Computed values

crystal & symmetry & functional & remark & shear modulus (Hill average) [GPa] & Young's modulus (Hill average) [GPa] & elastic constant C11 [GPa] & elastic constant C12 [GPa] & elastic constant C13 [GPa] & elastic constant C33 [GPa] \\
\hline
tetragonal ZrHfSi$_2$As$_2$ & #99 & SevenNet-l3i5 (machine-learned potential) & - & 69.08 & 175.4 & 203.4 & 105.8 & 76.31 & 217.0 \\
rhombohedral HfLu$_2$MgO$_6$ & #148 & PET-OMAD-S (machine-learned potential) & - & 84.30 & 207.1 & 282.9 & 116.2 & 34.82 & 230.2 \\
tetragonal Au$_3$V & #123 & PET-MAD-S 1.6 (machine-learned potential) & not the ground state & 33.51 & 92.87 & 207.4 & 105.3 & 113.7 & 151.7 \\
tetragonal AlRh$_2$Nb & #123 & PET-MAD-S 1.6 (machine-learned potential) & - & 80.07 & 211.4 & 316.0 & 102.7 & 158.7 & 293.0 \\